Simulation summary

With r2SCAN, we obtain for GaIr<sub>2</sub>Sc (space group P4/mmm) a magnitude of e²qQ/h at the Ga site of 9.34 MHz and a highest zero-field quadrupole resonance frequency of the Ga nuclei of 4.67 MHz.